First-principles data

## GaN, Pb at the Ga position, charge +1, atom: Ga with 4 N at 1.93 to 1.96 Å, 3.3 Å from the defect
r²SCAN results
ground-state Bader charge of Ga: 1.62 e
Bader charge difference Δq of Ga (defective minus pristine crystal): 0.01 e

## gallium interstitial in amorphous TaB2, relaxed from the largest voids, mean over sites
r²SCAN results
remark: a learned potential made the glass
Bader charge of Ga at the saddle point of the lowest-barrier hop: 0.06 e
volume assigned to gallium by Bader partitioning at the transition state of the lowest-activation-energy hop: 13.6 Å3
local magnetic moment of Ga at the transition state of the lowest-barrier jump: 0 Bohr magnetons
distance from Ga to its nearest atom at the easiest hop's saddle: 2.02 Å

## TiTaN2 (space group I41/amd), Ga on Ti's site, an ordered alloy
r²SCAN results
Bader charge on Ga: 1.72 e
atomic magnetic moment of gallium: 0 Bohr magnetons
V_rel: 1.6 Å3
d_min(Ga-N): 2.07 Å

## pristine GaAs (110) facet, surface Ga atom (bonded to 3 As, and to Cl of the adsorbate; 0.3 Å below the adsorbate-free surface's top heavy atom) beside reacted Si2Cl6 (split into Cl5Si2 (on As) and Cl (on Ga)), coverage 0.74 per nm²
r2SCAN on r2SCAN+rVV10 geometries results
remark: other products may be lower
ground-state Bader charge of Ga: 0.94 e
Bader charge of Ga with the core hole (hole charge included): 0.94 e

## hydroxylated (010) face of beta-Ga2O3 bearing 5.8 terminal and 5.8 bridging OH groups per square nanometer, surface Ga atom (bonded to 4 O, and to 2 O of the adsorbate; 1.9 Å below the adsorbate-free surface's top heavy atom) beside the adsorbed product of the step OH* + CF3COOH → O2CCF3* + H2O, coverage 0.73 per nm²
r2SCAN on r2SCAN+rVV10 geometries results
remark: the product may have lower forms
ground-state Bader charge of Ga: 1.98 e
Bader charge of Ga with the core hole (hole charge included): 2.37 e

## GaP, O–Mg complex (O_P–Mg_Ga), charge 0
r²SCAN results
mean Bader charge on 3 Ga atoms at 2.6 Å from the defect centre: 0.94 e
mean Bader charge on 3 P atoms at 3.2 Å from the defect centre: -1.02 e
mean Bader charge on 5 P atoms at 3.9 Å from the defect centre: -0.81 e
mean Bader charge on 2 Ga atoms at 4.1 Å from the defect centre: 0.79 e
mean Bader charge on 3 P atoms at 4.5 Å from the defect centre: -0.80 e

## low-cristobalite SiO2 (101) facet terminated by single silanols at 4.9/nm², Ga atom (in C2H7GaN; bonded to N and C, and to 2 O of the surface) of the adsorbed product of the step O-GaEt2* + NH3 → O-GaEt(NH2)* + C2H6 (earlier: GaEt3 binds at O-H and loses Et as C2H6), coverage 0.61 per nm²
r2SCAN on r2SCAN+rVV10 geometries results
remark: the product may have lower forms
ground-state Bader charge of Ga: 1.60 e
Bader charge of Ga with the core hole (hole charge included): 1.93 e
gain in QTAIM electron population of the adsorbate due to the core hole (exaggerates the charge transfer): 0.25

## Ru-site Ga in amorphous Ru70Ta30, mean over sites
r²SCAN results
remark: a learned potential made the glass
Bader charge on the Ga atom: 0.10 e
atomic volume of Ga from Bader analysis: 12.4 Å3
local moment on the Ga atom: 0 Bohr magnetons
d_min(Ga–X), X = any neighbouring atom: 2.50 Å

## gallium interstitial in amorphous Y2O3, charge +3, mean over cells' lowest sites
r²SCAN results
remark: a learned potential made the glass
Bader charge on the Ga atom: 1.92 e
net spin moment: 0.0 Bohr magnetons